DFT results

compound  system  functional  remark  lg(k_des/s⁻¹), molecular desorption, T = 150 °C  lg(k_des/s⁻¹), molecular desorption, T = 250 °C  lg(k_des/s⁻¹), molecular desorption, T = 350 °C  lg(k_des/s⁻¹), molecular desorption, T = 450 °C
amorphous SiO2 with 4.1 OH per nm²  H2 adsorbed on a full inhibitor layer of (dimethylamino)trimethylsilane (bound by SiMe3(NMe2) + H* → SiC3H9* + C2H7N; 2.8 per nm²), 1.45 nm² cell  transition-state theory on ωB97M-V//r2SCAN+rVV10  r2SCAN+rVV10 missed its lab check on layers' densities and losses; one patch of a glass that a learned potential made; the slab has a lower form  11.7  11.7  11.6  11.5